First-principles data

| crystal | space group | system | theory | remark | result | experiment |
|---|---|---|---|---|---|---|
| HfTiSnS6 | Cm | sheet, 2 layers | r2SCAN | - | hole mass (harmonic mean over directions) 0.444 m_e | - |
| La3LuAl4O12 | Im-3m | - | MS1 | doubtful: it includes the strain energy of another functional's geometry | energy of mixing from LaAlO3 and LuAlO3 in the Pm-3m structure 6.274 meV/atom | - |
| Pd3Ni3GeSi2 | P-62m | - | PET-OMat-S (machine-learned potential) | - | formation energy -0.5 eV per atom | - |
| TaMo4Se10 | P1 | - | rVV10 | - | formation energy -0.6 eV per atom | - |
| TiPt3Te8 | P-3m1 | Rh-for-Pt substitution (Rh_Pt) (site 1 of 2), 1 in 12 | rVV10 | - | substitution energy -0.2 eV | - |
| V10Si6C | P-31m | W-for-vanadium substitution (W_V) (site 3 of 3), 1 in 20 | vdW-DF2 | - | density of states within about 0.4 eV of the Fermi level 0.727 states/eV per atom | - |
| La3AlGa3 | Imm2 | - | r2SCAN | - | volume 27 Å³ per atom | - |
| TaNbN | P-3m1 | - | r²SCAN+SOC | - | density of states within about 0.4 eV of the Fermi level 0.428 states/eV per atom | - |
| Li2CaGe | Fm-3m | (110) surface, 6.9 Å film | r²SCAN+D3(BJ)-ATM | - | work function 3.4 eV | - |
| indium sesquioxide | C2/m | (001) surface, 6.6 Å film | LDA | - | ionization energy 6.9 eV | In2O3 (Ia-3): ionisation energy = 8.15 eV |
| NaAg2Cl3 | I4/mmm | (100) surface, 5.8 Å film | AM05 | - | electron affinity 3.4 eV | - |
| LaCoSb2 | P4/nmm | (101) surface, 4.0 Å film | r2SCAN | - | theoretical band gap 0.0 eV | - |
| CaO4Cl2 | Ccce | isolated sheet, 2 layers | rVV10 | - | electron effective mass 0.69 electron masses | - |
| TiFeCo4 | F-43m | - | PBEsol | doubtful | density of states within about 0.4 eV of the Fermi level 1.203 states/eV per atom; spin polarisation near the Fermi level -56.36 %; largest spin moment on one atom 2.762 μB | - |
| Co2NiAg | P4mm | - | GAM | - | density of states within about 0.2 eV of the Fermi level 1.012 states/eV per atom; mean Fermi velocity 2.863 10⁵ m/s; spin polarisation near the Fermi level -72.02 %; largest spin moment on one atom 1.853 μB | - |
| RuRh5Pd2 | I4/mmm | neutral antisite Pd on the Rh sublattice (Pd_Rh) (next to 4 Pd, 6 Rh and 2 Ru), 32-atom cell | r2SCAN | - | density of states within about 0.4 eV of the Fermi level 1.254 states/eV per atom | - |
| RuN2 | Pnnm | - | HSE06 | - | theoretical band gap 0.0 eV | - |
| PtPd3Ni4 | I4/mmm | - | PET-OMat-S (machine-learned potential) | - | lowest optical phonon at the zone centre (negative if imaginary) 94.90 cm⁻¹ | - |
| CrAl8 | I4/mmm | (001) surface, 3.9 Å film | r²SCAN+rVV10 | doubtful | density of states within about 0.2 eV of the Fermi level 0.556 states/eV per atom; spin polarisation near the Fermi level -12.68 % | - |
| Mg3Au2Zn4 | C2/m | (010) surface, 6.4 Å film | r2SCAN | - | mean distance to the nearest neighbour 2.631 Å; distance between the film's outermost nuclei 4.526 Å; shortest distance between two atoms 2.465 Å | - |
| Y6GeTe3Se2 | C2/m | - | SevenNet-0 (machine-learned potential) | - | formation energy -1.5 eV per atom | - |
| silver metagermanate | Cmc2_1 | (100) surface, 4.8 Å film | HSE06 | - | surface energy 0.3 J/m² | - |
| Cu2NiO3 | Pmmn | (010) surface, 14.0 Å film | r2SCAN | not the ground state; doubtful: it includes the strain energy of another functional's geometry | surface energy 1.3 J/m² | - |
| Hf6C | P-31m | Si-for-C substitution (Si_C), 1 in 4 | PET-OMat-S (machine-learned potential) | - | substitution energy 2.8 eV | - |